Simulation summary

Q: What does HSE06 ΔSCF on r2SCAN geometries give for chlorine replacing oxygen complexed with fluorine replacing oxygen in α-Al2O3 (R-3c, rhombohedral) (charge -2, atom: Cl with 4 Al at 2.19 to 2.48 Å, 1 F at 2.34 Å and 5 O at 2.69 to 2.71 Å, part of the defect) (remark: such values missed their lab check, which had only other elements)?
A: The Cl 2p binding energy minus that of chlorine substituting for oxygen in charge state +1 is -2.19 eV.